Computed values

According to ωB97M-V//ωB97X-D3(BJ), the gas-phase dissociative electron attachment e⁻ + MoCl5(NCO) → MoCl4(NCO)⁻ + Cl (remark: not checked against measurements; far from the other functionals) has a reaction threshold energy from thermochemistry at 0 K of -3.35 eV.
According to r²SCAN, the (031) twin boundary in monoclinic HfO2 (remark: not checked against measurements) has a Griffith work of fracture to the crystal's plain, relaxed surfaces of 2.11 J/m² and a Griffith work of fracture of the perfect crystal on the boundary planes of 3.76 J/m².